We ran SG4 on GaIn<sub>5</sub>P<sub>4</sub>Sb<sub>2</sub> (C222, orthorhombic) (-0.5% strain applied along the [010] axis) (remark: doubtful: the gap is so narrow that the bands may be crossed or inverted) and found that its calculated lowest direct band-gap energy E<sub>dir</sub> is 0.058 eV.

When Cd<sub>2</sub>OS (Cm, monoclinic) is calculated with DFT-r2SCAN, the calculated lowest direct band-gap energy E<sub>dir</sub> is 0.557 eV.

We ran DFT-HSE06 on palmierite-type V<sub>2</sub>Sr<sub>3</sub>O<sub>8</sub> and found that its calculated lowest direct band-gap energy E<sub>dir</sub> is 5.555 eV. When V2Sr3O8 (R-3m) is measured, the optical gap is 3.85 eV (rhombohedral, fundamental absorption boundary, optical absorption).

We ran DFT-HSE06 on Ga<sub>3</sub>InP<sub>2</sub>As<sub>2</sub> (P3m1, trigonal) (pressure: 1 GPa) and found that its calculated lowest direct band-gap energy E<sub>dir</sub> is 1.386 eV.

We ran DFT-HSE06 on ZnGeP<sub>2</sub> (I-42d, tetragonal) (at the lattice parameters of ZnGeAs<sub>2</sub>) and found that its calculated lowest direct band-gap energy E<sub>dir</sub> is 1.389 eV. Experiment gives unstrained ZnGeP2 (chalcopyrite, I-42d) a smallest direct gap of 2.37 eV (298 K).

We ran rVV10+U on Cd<sub>3</sub>TeS<sub>2</sub> (C2, monoclinic) and found that its calculated lowest direct band-gap energy E<sub>dir</sub> is 0.365 eV.

When SnZnLiNaSe<sub>4</sub> (Pc, monoclinic) (at the lattice parameters of NaLiZnGeSe<sub>4</sub>) is calculated with DFT (LDA), the calculated lowest direct band-gap energy E<sub>dir</sub> is 1.418 eV.

We ran DFT (LDA) on Pb<sub>4</sub>SSe<sub>2</sub>Te (R3m, rhombohedral) and found that its calculated lowest direct band-gap energy E<sub>dir</sub> is 0.400 eV.